Calculated properties

Within r2SCAN+rVV10, a C atom (in CHO2; bonded to H and 2 O) of reacted HCOOH (split into CHO2 (on Hf) and H (on O)) on hydroxylated m-HfO$_{2}$($\bar{1}$11) with terminal and bridging OH coverages of 2.3 and 2.3 nm⁻² (coverage 0.76 per nm²) (remark: other products may be lower) is found to have a bond distance R(C–H) of 1.10 Å, a C-O bond length (min) of 1.25 Å, a d$_{max}$(C–O) of 1.27 Å and a vertical distance above the highest heavy atom of the adsorbate-free surface of 0.8 Å.